Calculated properties

| Compound | Space group | Case | Theory | Remark | Result |
|---|---|---|---|---|---|
| Ru(0001)-(2×2) with 0.25 ML of O in hcp sites | - | C atom (bonded to 2 H, C and Si) of intact adsorbed Si(nPr)Cl3, coverage = 0.99/nm2 | r2SCAN ΔSCF on r2SCAN+rVV10 geometries | not checked against measurements; at best metastable, as a reacted form is lower | core-level C 1s binding-energy shift (relative to C bonded to 2 H, C and Si in gaseous Si(nPr)Cl3, after adding the adsorbate-free surface's work function) -0.93 eV; initial-state part of the C 1s shift (relative to C bonded to 2 H, C and Si in gaseous Si(nPr)Cl3, after adding the adsorbate-free surface's work function) 0.82 eV; final-state (screening) part of the C 1s shift (relative to C bonded to 2 H, C and Si in gaseous Si(nPr)Cl3, after adding the adsorbate-free surface's work function) -1.75 eV |
| a free-standing (101) film of 4 cation layers cut from polar orthorhombic (Pca21) ZrO2 | - | polar axis c, with 1 × (OH⁻ added on the positive face and H⁺ added on the negative face) per 37 Å² cell | HSE06 on r2SCAN+rVV10 geometries | not checked against measurements; sensitive to the arrangement of H | difference in vacuum energy level, positively poled face minus negatively poled face -0.18 eV; IP − IP_bare (each from the bulk valence band edge and averaged over both faces) 0.12 eV |
| the gas-phase reaction Si(NMe2)3(NiPr2) → SiH(NMe2)3 + iPrN=CMe2 | - | - | PBE0-D3(BJ) | not checked against measurements | enthalpy of activation, ΔH‡, at T = 298 K for one step 300.7 kJ/mol; ΔS‡ (298 K, 1 bar), one step -12 J/(mol K) |
| intermediate in the aqueous oxidation of the Si-Si bond of Si(OH)-Si under the dimer of a nine-atom cage cut from Si(100) and capped with H (a cluster model of silicon) by HO2⁻ | - | 3 further explicit waters, etchant at 1 mol/L, multistep oxidation; at this point: adduct | ωB97M-V/SMD//B3LYP-D4 | - | WBI of the Si–Si bond to the leaving group 0.85; IAO partial charge of the central Si 0.81 e; IAO atomic charge on the departing Si atom 0.14 e |
| amorphous In-Ga-Zn oxide (In:Ga:Zn = 10:1:1) | - | In atom (bonded to 4 O; to 5 O without the defect; 3.63 Å from the defect) at an O vacancy holding one H (charge +1; as H on metal; the missing O was bonded to 4 In; nearest metals In at 2.1 Å, In at 2.2 Å, In at 2.3 Å, In at 2.6 Å and In at 3.5 Å) | LAK on r2SCAN geometries | such values missed their lab check, which had only other elements; a learned potential made the glass | nuclear quadrupole interaction constant C_Q(¹¹⁵In) -291 MHz |
| Al0.67Sc0.33N:La (8.33 cat%), layered hexagonal structure with the layers fixed flat | - | epitaxial constraint: wurtzite-phase (0001), biaxial strain +2%, single quasirandom configuration, Al28Sc16La4N48 | r2SCAN+rVV10 | - | V/N_cation 22.90 Å³; c/a 1.350; (σxx + σyy)/2 with z along the plane normal, tensile positive -12.6 GPa |
| PtAl | P213 | free-standing 0.84 nm thick (111) film, 12 atomic layers, unlike faces with the top one Pt-terminated and cut 0.87 Å above the next Al layer | r2SCAN | - | density of states at the Fermi level 0.386 states/(eV atom) |
| Ru_4 on the (101) surface of α-cristobalite SiO2 bearing 4.9 F atoms per nm² | - | most stable structure located, not reacted with the substrate | PBEsol | the same calculation in r2SCAN+rVV10 missed its lab check; rests on an intact structure that is metastable against reacting with the surface | energy per metal atom referenced to the bulk phase of the metal 3.94 eV; energy released per atom on forming the adsorbed cluster from free gas-phase atoms (positive if exothermic) 3.83 eV; energy required to break up into separate 2- and 2-atom clusters on the surface 6.08 eV |
| product complex of the gas-phase reaction Si(CH3)3(NHSi(CH3)3) + Si(OH)(NH2)3 → Si(CH3)3(OSi(NH2)3) + Si(CH3)3(NH2) | - | singlet; second reactant: a molecular model of a silanol on nitride; surface modeled: silicon nitride | PBE0-D3(BJ)//ωB97X-D3(BJ) | not checked against measurements | enthalpy relative to the separated reactants at 298 K -82.5 kJ/mol |
| bare Cu(111) | - | H2O adsorbed on a full inhibitor layer of benzotriazole (bound by benzotriazole → C6H4N3* + ½ H2; 4.7 per nm²), 1.48 nm² cell, gas at 10 Pa | transition-state theory on r2SCAN+rVV10 | this method missed its lab check on layers' densities and losses; includes a rearrangement of the surface | log10 of the equilibrium fractional coverage by the intact molecule at 250 °C, ignoring reactions -7.9 |
| free-standing (100)-cut slab of Pbca TiO2 (brookite) containing 6 layers of metal atoms | - | hkl for a 9.2 × 5.4 × 5.1 Å cell, ε_biax = -2%, bare | one-shot HSE06 on r2SCAN+rVV10 orbitals and geometries | not checked against measurements; one-shot gaps come out too wide in this compound; the k-mesh can miss a band edge | electron affinity χ (two-surface average) 4.43 eV; computed energy gap (counting any surface states) 4.31 eV |
| surface reaction CCHCHCHC_ads → CCHCHCC_ads + H_ads on RhAl(110), Al/Rh termination | - | - | rev-vdW-DF2 | this method missed its lab check | activation energy from the adsorbed reactant 1.76 eV |